Relaxed structures from a DFT study of interstitial O near the interface of amorphous HfO2 on amorphous InGaZn4O7

They can include metastable forms and reference structures, such as a clean host or a free molecule. Learned potentials proposed many of the starting structures, and made any amorphous part.

A periodic cell (Ga11Hf40In11O158Zn44), relaxed in r2SCAN:
264
Lattice="11 0 0 0 11 0 0 0 26.5684" pbc="T T T"
Zn 10.152 0.466 0.118
O 4.265 8.612 0.213
O 10.887 7.078 0.491
O 2.994 6.328 0.659
O 9.564 9.66 0.665
In 1.492 2.43 0.854
O 6.66 8.926 0.99
Zn 7.423 7.123 1.165
O 6.239 5.561 1.314
Zn 5.869 1.839 1.446
O 5.168 0.003 1.546
O 1.255 4.411 1.477
Zn 2.902 8.14 1.618
O 1.277 9.078 1.688
In 7.863 10.484 1.659
O 10.711 1.672 1.801
Zn 4.475 5.875 2.024
Zn 10.412 8.289 2.088
Zn 3.391 0.052 2.236
O 7.737 1.469 2.324
O 1.639 10.323 2.417
O 2.639 1.851 2.497
O 5.32 3.325 2.543
O 8.875 4.168 2.649
Zn 5.495 9.109 2.644
Ga 9.269 2.404 2.716
Zn 6.914 4.362 2.719
O 8.627 7.386 2.71
O 4.291 7.677 2.95
Zn 1.478 5.098 3.221
Zn 0.95 1.744 3.611
O 7.065 9.943 3.625
O 3.448 5.357 3.654
O 0.193 6.437 3.732
In 3.718 3.183 3.798
O 10.291 9.18 3.984
In 9.107 5.77 4.053
O 4.132 10.489 4.052
Zn 5.873 0.271 4.434
O 9.996 1.879 4.425
Zn 8.308 8.684 4.41
O 1.692 3.448 4.454
O 7.125 4.92 4.613
O 2.241 8.309 4.625
Ga 3.617 6.96 4.694
Zn 10.209 10.954 4.717
Ga 0.449 7.93 4.765
O 5.085 2.067 5.031
O 1.333 0.328 5.102
Ga 2.753 10.02 5.113
Zn 6.409 3.398 5.476
O 8.315 7.21 5.646
O 10.048 4.962 5.843
O 5.063 7.363 5.77
Zn 1.043 4.692 5.881
Zn 9.595 3.069 6.047
Zn 6.576 6.168 6.094
O 8.966 10.458 6.127
O 2.421 6.068 6.263
O 6.06 10.864 6.419
Ga 1.242 1.388 6.631
O 0.136 7.93 6.585
O 7.809 2.442 6.715
Zn 5.368 9.008 6.739
Zn 4.721 1.316 6.782
O 0.461 3.001 6.928
O 5.375 4.492 6.875
O 3.314 9.541 6.87
Ga 7.74 0.533 6.954
In 9.498 6.577 7.303
O 2.902 1.194 7.422
Zn 10.249 9.575 7.355
Zn 3.745 5.293 7.495
Zn 2.022 7.674 7.544
O 0.213 0.282 7.713
O 7.644 5.555 7.958
O 6.375 8.373 8.348
In 6.622 3.672 8.413
O 5.28 2.038 8.514
Ga 2.677 10.486 8.45
Zn 0.657 3.896 8.708
O 10.699 5.578 8.729
O 9.435 8.409 8.741
O 7.749 0.305 8.766
O 3.523 6.908 8.835
O 2.622 4.163 8.888
O 1.521 9.08 8.862
Zn 3.348 2.376 9.202
Ga 0.266 0.94 9.441
Zn 4.648 8.384 9.436
Zn 5.77 0.557 9.629
In 6.746 6.487 9.592
O 4.219 10.276 9.584
O 2.067 0.79 9.842
O 10.691 2.608 9.809
In 7.742 9.365 9.786
O 5.362 4.915 10.022
In 10.978 8.951 10.299
Zn 8.287 1.379 10.43
O 7.388 3.145 10.408
In 3.302 5.527 10.444
O 10.139 10.887 10.388
Ga 10.29 5.931 10.459
O 8.439 6.141 10.87
O 6.055 8.011 10.853
O 4.091 2.119 11.038
O 0.552 7.117 11.076
O 6.925 10.995 11.099
Zn 5.585 3.377 11.35
O 8.952 8.878 11.494
In 3.337 10.996 11.515
Zn 8.422 4.295 11.638
O 10.42 4.567 11.72
Zn 10.777 2.643 11.766
O 1.594 9.806 11.931
O 2.289 4.606 12.07
O 3.714 6.897 12.099
Zn 2.072 7.966 12.175
Zn 9.43 10.636 12.238
O 9.093 1.611 12.291
Zn 2.747 2.679 12.386
Zn 8.3 7.402 12.538
Ga 5.173 7.958 12.558
O 4.712 9.747 12.585
Zn 6.383 10.785 12.938
O 1.02 1.837 12.969
Zn 0.572 5.458 13.06
O 5.142 4.021 13.158
O 6.547 7.036 13.413
O 3.707 0.949 13.45
O 8.178 4.115 13.56
Zn 3.486 5.134 13.603
Zn 1.051 10.876 13.682
O 6.54 1.621 13.778
O 1.386 7.129 13.776
Ga 8.27 2.281 13.854
O 9.541 6.674 13.876
O 10.208 9.982 13.879
Zn 6.476 5.096 13.969
Zn 10.741 8.131 14.321
O 7.154 9.592 14.285
O 2.949 3.218 14.392
O 10.931 4.279 14.631
Zn 4.074 10.269 14.591
Hf 4.801 2.242 14.667
O 4.511 8.216 14.726
O 2.179 9.736 14.885
Hf 1.134 2.701 14.98
O 9.307 1.532 15.177
Hf 9.273 5.265 15.33
O 3.102 5.765 15.427
Hf 2.573 7.724 15.417
Hf 8.737 10.329 15.367
Hf 6.498 7.848 15.523
O 0.971 0.867 15.602
O 7.252 5.897 15.606
O 4.758 0.693 16.011
O 5.096 3.77 16.029
O 8.461 8.348 16.109
O 8.191 3.764 16.225
O 0.633 7.955 16.154
O 7.528 0.463 16.543
O 10.231 10.008 16.635
O 1.826 3.321 16.815
Hf 1.294 10.277 16.862
O 5.36 6.559 17.015
O 5.864 9.097 17.012
Hf 3.381 4.642 17.107
O 9.802 6.023 17.116
Hf 8.726 2.07 17.209
O 2.889 8.771 17.192
Hf 6.589 4.709 17.364
Hf 10.082 8.026 17.46
Hf 5.832 0.063 17.657
O 1.922 0.695 18.086
O 10.233 3.515 18.073
Hf 4.453 7.915 18.19
O 10.133 1.033 18.305
O 7.228 2.84 18.317
O 2.958 6.219 18.319
Hf 0.893 2.306 18.518
O 4.872 4.255 18.495
O 7.666 5.791 18.732
O 0.315 9.369 18.651
O 8.732 8.646 18.919
O 7.469 0.255 19.01
O 4.714 9.873 18.968
O 5.086 1.484 19.214
O 2.289 3.788 19.245
Hf 9.541 5.104 19.188
O 0.25 6.8 19.321
Hf 9.339 10.59 19.556
O 5.615 7.412 19.836
Hf 4.171 3.232 20.089
Hf 1.817 5.658 20.09
Hf 7.176 1.962 20.292
Hf 7.634 7.692 20.309
O 8.601 3.617 20.39
Hf 1.046 8.762 20.386
O 0.594 1.992 20.524
O 2.368 10.305 20.537
O 2.727 7.562 20.612
Hf 4.329 10.961 20.551
O 10.895 4.643 20.764
O 8.946 1.097 20.854
O 8.938 6.389 20.943
O 3.296 1.664 21.15
O 5.884 3.385 21.126
O 10.848 10.34 21.055
O 3.579 5.014 21.183
O 8.319 9.497 21.282
O 6.132 0.499 21.441
Hf 9.965 2.717 21.575
Hf 4.658 7.364 21.666
Hf 1.558 0.701 21.812
O 4.654 9.432 21.905
O 10.91 7.965 22.048
O 6.662 7.987 22.18
O 1.382 5.918 22.289
Hf 10.191 5.873 22.463
O 5.73 5.86 22.634
O 7.859 2.511 22.725
Hf 6.527 10.034 22.749
Hf 9.824 9.851 22.829
O 10.842 1.168 22.969
O 1.771 3.302 22.995
Hf 6.545 4.056 22.969
O 1.63 9.679 22.957
O 10.26 3.883 23.244
Hf 3.004 4.736 23.155
O 8.254 5.485 23.442
O 3.537 7.183 23.353
Hf 1.499 7.665 23.451
O 8.235 10.886 23.557
O 2.416 0.972 23.719
O 4.639 3.48 23.651
O 8.769 8.289 23.789
Hf 7.058 7.069 24.107
O 5.697 0.57 24.244
O 10.891 6.717 24.416
Hf 0.574 2.513 24.455
O 5.959 8.856 24.547
Hf 7.689 1.483 24.678
O 10.761 9.688 24.703
Hf 4.048 1.878 24.856
Zn 9.115 4.203 24.927
O 2.376 5.689 24.862
Hf 1.833 10.406 24.917
O 7.242 3.573 25.006
O 2.142 8.406 25.245
O 9.525 1.835 25.331
O 5.55 6.09 25.25
Hf 3.861 7.143 25.515
O 2.395 2.919 25.592
Hf 9.801 8.108 25.639
O 10.918 4.077 25.726
O 3.612 0.021 25.8
O 8.145 7.002 25.904
O 0.886 0.891 25.952
Hf 5.491 10.138 26.127
O 7.23 0.339 26.333
O 5.144 2.599 26.35
Zn 5.937 4.411 26.285
Hf 1.052 5.593 26.445

A periodic cell (Ga11Hf40In11O158Zn44, charge -1, net moment 1 μB), relaxed in r2SCAN:
264
Lattice="11 0 0 0 11 0 0 0 26.5684" pbc="T T T"
O 4.406 8.601 0.189
In 2.257 2.648 0.51
O 2.942 6.451 0.544
O 0.035 7.079 0.562
O 6.756 8.875 1.043
O 9.787 9.439 0.965
Zn 0.148 10.905 0.989
Zn 7.339 7.009 1.113
O 1.87 10.007 1.247
O 1.371 4.359 1.298
O 6.088 5.519 1.315
Zn 2.747 8.326 1.321
Zn 5.907 1.687 1.553
In 8.056 10.342 1.742
O 5.179 10.86 1.671
Zn 4.333 6.036 1.929
Zn 10.183 7.814 2.194
Zn 3.297 10.964 2.159
O 10.619 1.204 2.309
O 7.705 1.274 2.402
O 2.655 1.816 2.398
O 5.329 3.21 2.475
Zn 5.501 9.014 2.599
O 8.814 3.999 2.726
Zn 6.861 4.337 2.675
O 8.45 7.118 2.73
Ga 9.18 2.232 2.916
O 4.088 7.779 2.868
Zn 1.417 5.08 3.044
Zn 0.987 1.812 3.519
O 3.397 5.362 3.57
In 3.71 3.183 3.723
O 0.121 6.42 3.655
O 7.009 9.83 3.675
O 10.204 9.104 3.962
O 3.919 10.589 4.045
In 8.99 5.65 4.118
Zn 5.752 0.195 4.339
O 1.65 3.463 4.35
O 7.008 4.867 4.601
Ga 3.529 6.99 4.6
O 2.128 8.341 4.593
O 9.783 1.856 4.679
Zn 8.235 8.772 4.702
Zn 10.164 10.94 4.669
Ga 0.363 7.884 4.775
O 5.021 2.061 5.002
O 1.229 0.297 5.053
Ga 2.674 10.014 5.189
Zn 6.356 3.348 5.507
O 8.226 7.147 5.703
O 4.992 7.368 5.673
Zn 1.014 4.67 5.819
O 10.009 4.955 5.869
Zn 6.468 6.136 6.074
O 8.873 10.335 6.097
Zn 9.525 3.077 6.174
O 2.366 6.066 6.21
O 5.985 10.833 6.362
Ga 1.143 1.368 6.584
O 0.068 7.892 6.589
Zn 4.649 1.284 6.737
Zn 5.326 8.963 6.718
O 7.712 2.415 6.789
Ga 7.673 0.479 6.922
O 0.48 3.029 6.917
O 5.33 4.51 6.888
O 3.262 9.459 6.892
O 2.818 1.107 7.343
In 9.44 6.552 7.344
Zn 10.222 9.559 7.381
Zn 3.674 5.294 7.467
Zn 1.97 7.669 7.534
O 0.043 0.344 7.671
O 7.626 5.491 8.003
O 6.322 8.328 8.322
In 6.557 3.637 8.431
O 5.193 2.003 8.483
Ga 2.646 10.469 8.454
O 7.682 0.253 8.738
Zn 0.65 3.896 8.707
O 10.693 5.577 8.735
O 3.455 6.91 8.823
O 9.383 8.391 8.755
O 1.392 9.13 8.796
O 2.611 4.156 8.88
Zn 3.306 2.361 9.198
Ga 0.225 0.942 9.415
Zn 4.626 8.354 9.44
Zn 5.74 0.538 9.605
In 6.738 6.454 9.613
O 4.177 10.25 9.581
O 2.035 0.798 9.801
O 10.669 2.614 9.801
In 7.691 9.339 9.799
O 5.34 4.895 10.035
In 10.933 8.958 10.324
Zn 8.266 1.341 10.443
O 7.358 3.107 10.413
In 3.291 5.527 10.443
O 10.096 10.907 10.386
Ga 10.286 5.919 10.469
O 6.058 8.007 10.841
O 8.436 6.122 10.886
O 4.074 2.108 11.032
O 0.539 7.123 11.072
O 6.893 10.993 11.089
Zn 5.576 3.36 11.383
In 3.337 0 11.528
O 8.944 8.879 11.499
Zn 8.419 4.259 11.635
O 10.422 4.549 11.714
Zn 10.758 2.62 11.767
O 1.592 9.805 11.896
O 2.296 4.618 12.067
O 3.723 6.927 12.057
Zn 2.069 7.968 12.174
O 9.076 1.598 12.32
Zn 9.415 10.632 12.268
Zn 2.738 2.683 12.373
Zn 8.336 7.39 12.557
Ga 5.179 7.963 12.584
O 4.735 9.756 12.565
O 1.032 1.812 12.932
Zn 6.392 10.805 12.957
Zn 0.555 5.461 13.066
O 5.152 4.037 13.177
O 6.576 7.041 13.405
O 3.739 0.942 13.459
O 8.181 4.1 13.553
Zn 3.47 5.119 13.63
Zn 1.059 10.858 13.681
O 6.543 1.639 13.792
O 1.417 7.111 13.773
Ga 8.284 2.275 13.919
O 9.582 6.643 13.875
O 10.234 9.955 13.879
Zn 6.495 5.104 13.986
O 2.954 3.211 14.347
O 7.229 9.61 14.265
Zn 10.763 8.103 14.37
O 10.936 4.249 14.591
Zn 4.091 10.271 14.589
Hf 4.808 2.268 14.685
O 4.556 8.218 14.692
O 2.205 9.706 14.85
Hf 1.14 2.683 14.966
O 9.365 1.529 15.209
Hf 9.284 5.21 15.328
Hf 2.614 7.711 15.417
Hf 8.799 10.335 15.398
O 3.141 5.76 15.456
Hf 6.566 7.875 15.517
O 1.021 0.838 15.562
O 7.298 5.911 15.598
O 4.763 0.708 16.018
O 5.108 3.769 16.078
O 8.507 8.357 16.126
O 8.157 3.721 16.209
O 0.688 7.911 16.167
O 7.531 0.487 16.502
O 10.31 9.976 16.637
O 1.858 3.328 16.745
Hf 1.364 10.278 16.858
O 5.451 6.628 17.001
O 5.921 9.157 16.983
O 9.821 6.011 17.074
Hf 3.425 4.644 17.168
O 2.965 8.798 17.153
Hf 8.722 2.061 17.308
Hf 6.659 4.785 17.415
Hf 10.162 8.011 17.508
Hf 5.86 0.141 17.643
O 2.007 0.717 18.034
O 10.248 3.49 17.974
Hf 4.547 7.982 18.163
O 10.228 1.018 18.27
O 3.025 6.29 18.347
O 7.347 3.049 18.443
Hf 0.955 2.321 18.471
O 4.968 4.38 18.53
O 0.469 9.344 18.646
O 7.77 5.936 18.783
O 7.631 0.539 18.941
O 8.812 8.741 18.933
O 4.757 9.937 18.935
O 5.077 1.55 19.131
O 2.457 3.814 19.068
Hf 9.686 5.124 19.149
O 0.207 6.762 19.222
Hf 9.396 10.692 19.629
O 5.671 7.48 19.826
Hf 4.226 3.263 20.084
Hf 1.859 5.659 20.065
Hf 7.738 7.666 20.272
O 0.765 1.857 20.423
Hf 7.338 2.138 20.416
O 0.215 4.442 20.384
Hf 1.14 8.886 20.431
Hf 4.416 0.05 20.53
O 8.79 3.747 20.489
O 2.462 10.369 20.676
O 2.71 7.555 20.759
O 9.113 1.266 20.902
O 9.094 6.435 21.009
O 5.935 3.535 21.087
O 10.911 10.401 21.074
O 3.435 1.726 21.23
O 6.283 0.532 21.282
O 3.396 4.84 21.284
O 8.4 9.576 21.277
Hf 10.315 2.873 21.489
Hf 4.715 7.451 21.672
O 4.825 9.499 21.8
Hf 1.657 0.822 21.974
O 0.045 8.06 22.093
O 6.792 7.975 22.159
O 1.24 5.865 22.344
Hf 6.697 10.06 22.6
O 1.379 2.981 22.671
O 5.652 5.948 22.651
O 7.609 2.511 22.78
Hf 10.03 6.158 22.773
Hf 10.024 9.939 22.921
Hf 6.37 4.108 23.026
O 10.829 1.111 23.077
O 1.506 9.862 23.112
O 10.195 4.075 23.156
Hf 2.608 4.417 23.189
Hf 1.65 7.715 23.436
O 3.678 7.667 23.377
O 4.448 3.444 23.565
O 8.124 5.466 23.553
O 8.337 10.853 23.572
O 9.01 8.075 23.715
O 2.65 1.018 23.832
O 5.776 0.519 23.919
Hf 7.066 7.146 24.136
Hf 0.127 2.678 24.548
O 6.097 8.925 24.534
Hf 7.635 1.465 24.644
O 2.457 5.938 24.638
O 0.057 6.822 24.553
Hf 4.356 1.676 24.723
O 10.723 9.809 24.913
O 6.866 3.573 25.049
Zn 8.719 4.291 25.136
Hf 1.859 10.525 25.081
O 1.838 3.636 25.156
O 9.325 2.184 25.272
O 5.593 6.15 25.264
O 2.149 8.521 25.285
Hf 3.934 7.247 25.418
Hf 9.914 8.133 25.74
O 3.749 0.007 25.811
O 10.487 4.399 25.768
O 8.201 7.083 25.929
O 0.963 1.179 26.084
O 6.101 1.366 26.207
Hf 1.061 5.556 26.212
Hf 5.635 10.117 26.206
O 7.624 10.904 26.186
O 4.195 2.957 26.34
Zn 5.572 4.397 26.31

A periodic cell (Ga11Hf40In11O158Zn44), relaxed in r2SCAN:
264
Lattice="11 0 0 0 11 0 0 0 26.5684" pbc="T T T"
O 4.412 8.586 0.147
In 2.356 2.62 0.503
O 2.957 6.422 0.537
O 0.054 7.054 0.56
O 6.759 8.892 1.033
O 9.752 9.422 0.966
Zn 0.114 10.902 0.973
Zn 7.319 7.004 1.093
O 1.869 10.002 1.142
O 1.429 4.324 1.283
O 6.077 5.502 1.288
Zn 2.738 8.308 1.3
O 5.147 10.852 1.629
Zn 5.895 1.635 1.709
Zn 4.331 6.004 1.939
In 8.072 10.254 1.904
Zn 10.175 7.77 2.188
Zn 3.263 10.937 2.156
O 10.556 1.133 2.345
O 2.642 1.791 2.404
O 5.288 3.225 2.456
O 7.652 1.169 2.626
Zn 5.468 8.993 2.602
O 8.783 3.947 2.738
Zn 6.841 4.338 2.671
O 8.447 7.058 2.683
O 4.048 7.766 2.833
Ga 9.142 2.189 2.989
Zn 1.408 5.068 3.03
Zn 0.951 1.814 3.502
O 3.388 5.352 3.572
O 0.115 6.415 3.636
In 3.688 3.177 3.743
O 6.95 9.73 3.725
O 10.165 9.094 3.959
O 3.929 10.559 4.019
In 8.97 5.634 4.117
O 1.628 3.46 4.334
Zn 5.759 0.181 4.365
O 6.982 4.867 4.587
Ga 3.501 6.983 4.603
O 2.111 8.347 4.573
O 9.834 1.857 4.719
Zn 10.189 10.929 4.684
Ga 0.347 7.881 4.763
Zn 8.225 8.797 4.821
O 1.24 0.295 5.044
O 5.013 2.059 4.998
Ga 2.678 10.011 5.181
Zn 6.352 3.349 5.515
O 4.982 7.378 5.643
O 8.212 7.123 5.707
Zn 1.008 4.678 5.812
O 10.005 4.958 5.861
Zn 6.445 6.136 6.064
O 8.873 10.334 6.105
Zn 9.534 3.083 6.205
O 2.365 6.073 6.193
O 5.988 10.839 6.366
Ga 1.141 1.382 6.57
O 0.06 7.89 6.576
Zn 4.649 1.291 6.743
Zn 5.316 8.96 6.713
O 7.712 2.421 6.783
Ga 7.676 0.49 6.928
O 0.497 3.048 6.918
O 5.323 4.519 6.884
O 3.262 9.46 6.883
O 2.815 1.109 7.329
In 9.435 6.551 7.348
Zn 10.256 9.565 7.403
Zn 3.666 5.302 7.469
Zn 1.959 7.676 7.531
O 0.02 0.378 7.653
O 7.627 5.487 8.009
O 6.319 8.332 8.308
In 6.547 3.65 8.437
Ga 2.643 10.481 8.444
O 5.188 2.013 8.484
O 7.678 0.266 8.739
Zn 0.656 3.911 8.711
O 10.701 5.593 8.733
O 3.439 6.927 8.814
O 9.381 8.396 8.751
O 1.358 9.16 8.762
O 2.615 4.17 8.882
Zn 3.301 2.372 9.2
Ga 0.219 0.961 9.402
Zn 4.625 8.364 9.427
Zn 5.732 0.546 9.608
In 6.741 6.465 9.609
O 4.168 10.257 9.575
O 2.03 0.812 9.789
O 10.668 2.632 9.796
In 7.693 9.35 9.792
O 5.335 4.912 10.032
In 10.932 8.974 10.329
Zn 8.258 1.359 10.435
O 7.352 3.124 10.416
In 3.287 5.545 10.443
O 10.094 10.92 10.371
Ga 10.29 5.938 10.466
O 6.06 8.025 10.828
O 8.439 6.141 10.884
O 4.071 2.118 11.033
O 6.889 0.004 11.087
O 0.547 7.139 11.067
Zn 5.571 3.376 11.385
In 3.332 0.015 11.525
O 8.943 8.896 11.495
Zn 8.422 4.279 11.628
O 10.426 4.569 11.714
Zn 10.764 2.64 11.758
O 1.587 9.822 11.894
O 2.298 4.636 12.074
O 3.722 6.946 12.051
Zn 2.072 7.987 12.173
O 9.078 1.62 12.302
Zn 9.413 10.654 12.252
Zn 2.741 2.701 12.377
Zn 8.332 7.407 12.552
Ga 5.181 7.979 12.562
O 4.724 9.766 12.564
O 1.032 1.835 12.935
Zn 6.38 10.82 12.949
Zn 0.564 5.479 13.063
O 5.154 4.053 13.179
O 6.567 7.06 13.401
O 3.739 0.955 13.463
O 8.188 4.128 13.551
Zn 3.477 5.134 13.637
Zn 1.054 10.884 13.682
O 6.543 1.652 13.786
O 1.413 7.136 13.773
Ga 8.279 2.3 13.889
O 9.574 6.677 13.883
O 10.227 9.984 13.868
Zn 6.5 5.121 13.98
O 7.205 9.625 14.265
O 2.96 3.228 14.353
Zn 10.765 8.136 14.353
O 10.938 4.282 14.601
Zn 4.089 10.286 14.594
Hf 4.81 2.275 14.686
O 4.543 8.238 14.709
O 2.197 9.736 14.861
Hf 1.142 2.711 14.962
O 9.344 1.552 15.19
Hf 9.292 5.251 15.337
Hf 2.603 7.732 15.419
Hf 8.777 10.364 15.376
O 3.133 5.78 15.461
Hf 6.548 7.889 15.509
O 1.006 0.871 15.57
O 7.297 5.934 15.598
O 4.77 0.723 16.026
O 5.112 3.788 16.076
O 8.491 8.385 16.125
O 8.166 3.763 16.209
O 0.675 7.946 16.167
O 7.535 0.5 16.52
O 10.291 10.012 16.61
O 1.858 3.348 16.748
Hf 1.348 10.303 16.853
O 5.441 6.624 17.006
O 5.909 9.16 16.987
O 9.831 6.049 17.101
Hf 3.427 4.654 17.162
O 2.942 8.805 17.175
Hf 8.734 2.09 17.265
Hf 6.648 4.786 17.404
Hf 10.126 8.063 17.479
Hf 5.865 0.135 17.654
O 1.999 0.732 18.039
O 10.25 3.518 17.953
Hf 4.537 7.986 18.16
O 10.206 1.045 18.267
O 7.323 3.004 18.407
O 3.027 6.287 18.358
Hf 0.947 2.337 18.462
O 4.964 4.366 18.534
O 0.393 9.412 18.643
O 7.757 5.923 18.79
O 8.792 8.732 18.943
O 7.599 0.466 18.98
O 4.759 9.929 18.953
O 2.456 3.804 19.076
Hf 9.685 5.136 19.147
O 5.088 1.534 19.162
O 0.267 6.841 19.294
Hf 9.41 10.688 19.614
O 5.664 7.482 19.828
Hf 4.222 3.242 20.075
Hf 1.871 5.654 20.064
Hf 7.727 7.648 20.264
O 0.742 1.855 20.418
Hf 7.328 2.106 20.374
O 8.784 3.727 20.44
O 0.207 4.448 20.374
Hf 1.099 8.816 20.387
Hf 4.404 0.027 20.549
O 2.453 10.315 20.675
O 2.715 7.545 20.782
O 9.105 1.25 20.89
O 9.09 6.418 21
O 5.938 3.508 21.082
O 10.922 10.373 21.076
O 3.413 1.699 21.238
O 3.407 4.829 21.281
O 8.411 9.574 21.305
O 6.259 0.549 21.353
Hf 10.29 2.869 21.483
Hf 4.711 7.458 21.667
O 4.826 9.501 21.846
Hf 1.619 0.772 21.928
O 0.041 8.038 22.084
O 6.795 7.973 22.16
O 1.245 5.854 22.334
O 5.661 5.946 22.625
Hf 6.722 10.041 22.607
O 7.679 2.54 22.738
O 1.369 2.974 22.671
Hf 10.045 6.147 22.756
Hf 10.039 9.91 22.921
Hf 6.373 4.127 22.988
O 10.816 1.09 23.062
O 1.471 9.825 23.144
O 10.194 4.071 23.151
Hf 2.602 4.415 23.159
O 3.693 7.641 23.393
Hf 1.659 7.701 23.423
O 4.457 3.454 23.529
O 8.128 5.461 23.546
O 8.346 10.825 23.614
O 9.024 8.063 23.715
O 2.581 0.976 23.812
O 5.806 0.559 24.066
Hf 7.083 7.141 24.134
Hf 7.706 1.531 24.518
Hf 0.208 2.625 24.543
O 0.066 6.808 24.543
O 6.171 8.956 24.539
Hf 4.264 1.686 24.607
O 2.45 5.9 24.631
O 6.872 3.54 24.999
O 10.716 9.806 24.951
O 1.962 3.547 25.145
Zn 8.795 4.257 25.051
Hf 1.847 10.479 25.121
O 9.373 2.176 25.247
O 5.608 6.126 25.243
O 2.151 8.477 25.29
Hf 3.932 7.19 25.414
O 10.569 4.35 25.731
Hf 9.927 8.106 25.739
O 3.77 0.027 25.788
O 8.205 7.076 25.924
O 0.977 1.169 26.094
Hf 1.085 5.538 26.222
Hf 5.598 10.1 26.198
O 4.352 2.781 26.331
Zn 5.623 4.353 26.296
O 7.525 0.116 26.361
O 6.612 1.285 26.412
